First-principles data

When a neutral niobium-on-lithium antisite defect (NbLi) in rhombohedral LiNbO$_3$ (space group R3c) (40-atom cell, chemical potentials of the pure elements) is calculated with PW91 (remark: doubtful: it includes the strain energy of another functional's geometry), the E$_{form}$ is 2.32 eV.
When the (001) surface of Co2Cu (space group P2/m) (18.5 Å film) is calculated with PBE, the density of states within about 0.2 eV of the Fermi energy is 1.071 states/eV per atom, the spin polarisation of the electronic states near the Fermi level is -69.22 % and the largest atomic spin magnetic moment is 1.777 μB.